Q: What does r²SCAN+SOC give for SrWON$_2$ [#1] (remark: The undoped crystal's own electrons and holes change the coefficient by 10 μV/K or more up to 10¹⁹ per cm³ at 900 K, and the second set's often at heavier doping and lower temperature too. Those values hang on the gap, and on giving electrons and holes the same relaxation time. r2SCAN usually makes a gap too narrow. HSE06 gives these bands a gap of 1.41 eV)?
A: The equilibrium electron-hole pair density of the undoped crystal at 600 K is 5.1e+16 cm⁻³ and the equilibrium electron-hole pair density of the undoped crystal at 900 K is 1.5e+18 cm⁻³.

Q: What does r²SCAN+SOC give for alpha-zirconium diiodide (remark: The undoped crystal's own electrons and holes change the coefficient by 10 μV/K or more up to 10¹⁸ per cm³ at 300 K, up to 10²⁰ at 600 K and up to 10²⁰ at 900 K, and the second set's often at heavier doping and lower temperature too. Those values, of which some even have their sign reversed, hang on the gap, and on giving electrons and holes the same relaxation time. r2SCAN usually makes a gap too narrow. HSE06 gives these bands a gap of 0.64 eV)?
A: The equilibrium electron-hole pair density of the undoped crystal at 300 K is 3.2e+17 cm⁻³, the equilibrium electron-hole pair density of the undoped crystal at 600 K is 1.5e+19 cm⁻³ and the equilibrium electron-hole pair density of the undoped crystal at 900 K is 7.2e+19 cm⁻³.

Q: What does r²SCAN+SOC give for K$_2$P$_2$S$_6$ [#71]?
A: The equilibrium electron-hole pair density of the undoped crystal at 900 K is 2.1e+15 cm⁻³.

Task: estimate the r²SCAN+SOC result for Ga$_8$SbAs$_7$ [#216] (remark: The undoped crystal's own electrons and holes change the coefficient by 10 μV/K or more up to 10¹⁸ per cm³ at 600 K and up to 10¹⁹ at 900 K, and the second set's often at heavier doping and lower temperature too. Those values, of which some even have their sign reversed, hang on the gap, and on giving electrons and holes the same relaxation time. r2SCAN usually makes a gap too narrow. HSE06 gives these bands a gap of 0.83 eV).
Answer: equilibrium electron-hole pair density of the undoped crystal at 300 K 5e+14 cm⁻³, equilibrium electron-hole pair density of the undoped crystal at 600 K 9.2e+16 cm⁻³ and equilibrium electron-hole pair density of the undoped crystal at 900 K 7.5e+17 cm⁻³

Task: estimate the HSE06+SOC result for Ag2ZnIn2S5 [Cm].
Answer: equilibrium electron-hole pair density of the undoped crystal at 900 K 1.6e+16 cm⁻³

Q: What does r²SCAN+SOC give for ReNCl$_4$ (rhenium nitride tetrachloride) [#79] (remark: The undoped crystal's own electrons and holes change the coefficient by 10 μV/K or more up to 10¹⁹ per cm³ at 900 K, and the second set's often at heavier doping and lower temperature too. Those values hang on the gap, and on giving electrons and holes the same relaxation time. r2SCAN usually makes a gap too narrow. HSE06 gives these bands a gap of 1.87 eV)?
A: The equilibrium electron-hole pair density of the undoped crystal at 600 K is 9.9e+15 cm⁻³ and the equilibrium electron-hole pair density of the undoped crystal at 900 K is 8.9e+17 cm⁻³.

Task: estimate the HSE06+SOC result for the magnesium hafnium titanium nitride Mg$_2$HfTiN$_4$ [#10].
Answer: equilibrium electron-hole pair density of the undoped crystal at 900 K 6.7e+15 cm⁻³

Task: estimate the HSE06 result for TmCuSn intermetallic [#194].
Answer: equilibrium electron-hole pair density of the undoped crystal at 300 K 1.6e+21 cm⁻³, equilibrium electron-hole pair density of the undoped crystal at 600 K 1.6e+21 cm⁻³ and equilibrium electron-hole pair density of the undoped crystal at 900 K 1.6e+21 cm⁻³